First-principles data

Ag7CuF12 in R-3 / r²SCAN / cell volume per atom: 14.3 Å3/atom